DFT-r2SCAN predicts that Mn2Ni5Si (P4/mmm) has a ρ_calc of 8.03 g/cm3, an energy above the convex hull of competing phases of 56 meV atom⁻¹, an atomization energy per atom of 4.62 eV/atom and a DOS at the Fermi level of 0.53 per eV per atom. DFT-r2SCAN predicts that Y2Ru (Pnma) has a ρ_calc of 6.41 g/cm3, an energy above the convex hull of competing phases of 46 meV atom⁻¹, an atomization energy per atom of 5.13 eV/atom and a DOS at the Fermi level of 0.39 per eV per atom. DFT-r2SCAN gives the (011) surface of Ru2Sc7Te2 (Imm2) a specific surface energy of 0.8 J m⁻². DFT-r2SCAN predicts that the (111) surface of Ba3ZnB5O10(PO4) (Pmn21) has a specific surface energy of 0.9 J m⁻². r²SCAN+rVV10 gives the (010) surface of Sn15CH64 (P1) a specific surface energy of 0.1 J m⁻². r²SCAN+rVV10 predicts that B2CS (R3m) has a ρ_calc of 2.47 g/cm3, an energy above the convex hull of competing phases of 206 meV atom⁻¹ and an atomization energy per atom of 5.95 eV/atom. r²SCAN+rVV10 predicts that Cu3Ti5 (P4/mmm) has a bulk elastic modulus of 138 GPa. DFT-r2SCAN gives Zr4Os2N (Fd-3m) an average volume per atom of 17 Å3/atom. DFT-r2SCAN gives BaCoSi2 (Pmmn) an average volume per atom of 20 Å3/atom. DFT-r2SCAN predicts that interstitial S in GaN4Ti8 (I4/m) has an interstitial sulfur binding energy of 0.15 eV, a ΔV on adding one S atom of 16.8 Å3 and a change in total magnetization of the cell upon insertion of one S atom of 0.00 μ_B. r²SCAN+rVV10 gives Pb15Se16Tl (Im-3m) a bulk elastic modulus of 54 GPa. r²SCAN+rVV10 predicts that the (010) surface of Cu2S4SiZn (Pc) has an EA (semi-local DFT) of 3.27 eV and an ionization potential (semilocal DFT) of 5.42 eV. In experiments on S3Zr (P21/m), the smallest direct gap is 2.57 eV (ZrSe3 type, single crystal, E perpendicular to b, optical absorption). r²SCAN+D4 gives S3Zr (P21/m) a computed minimum direct band gap of 1.54 eV. DFT-r2SCAN predicts that Ca3As2 (R-3c) has a bulk elastic modulus of 40 GPa. learned potential, on a structure that it relaxed and DFT didn't gives the (210) surface of MnCoP (Pnma) (slab: large) a fluorine adsorption energy predicted by a machine-learning interatomic potential on a structure optimised by the potential rather than by DFT of -0.416 eV. r²SCANh gives AsBi11O48Sc12 (C2) an average volume per atom of 12 Å3/atom. DFT-r2SCAN gives the (11-20) surface of Au6Ca2Sb (P-3) a specific surface energy of 0.7 J m⁻². G₀W₀@r²SCAN gives Cd3Mg8PbS12 (P1) a computed smallest vertical QP gap minus fundamental QP gap (G₀W₀ without e–h interaction) of 0.33 eV. DFT-HSE06 gives K2W2O7 (P21/c) a computed energy band gap of 3.8 eV. band alignment in G0W0 (on r²SCAN's bands) predicts that the (010) surface of BaO3 (Aea2) (remark: about 0.9 eV less on a face of like energy) has an ionisation energy of the most stable surface (G₀W₀) of 6.57 eV and an electron affinity χ at the G_0W_0 level of 0.85 eV. DFT-r2SCAN gives the (010) surface of O4VZr (P2/c) a specific surface energy of 1.0 J m⁻². DFT-HSE06 gives In2Te5O13 (P-1) a computed minimum direct band gap of 4.25 eV and a computed band gap with SOC of 4.09 eV. DFT-r2SCAN predicts that the (110) surface of AsCd2Sb3Sn2 (C2) (remark: on the Sb side of (110), nearest to Sb and Sn) has an activation barrier Ea for H2O(ads) dissociation calculated with the r2SCAN functional of 0.97 eV, a ΔE‡_diss from H2O(g) (r²SCAN) of 0.43 eV, a r²SCAN co-adsorption energy of adjacent H2O fragments of 0.12 eV and a transition-state energy ETS for dissociative adsorption of H2O (r²SCAN) of 0.427 eV. DFT-r2SCAN gives the (001) surface of α-MoSi2 (I4/mmm) a specific surface energy of 2.5 J m⁻².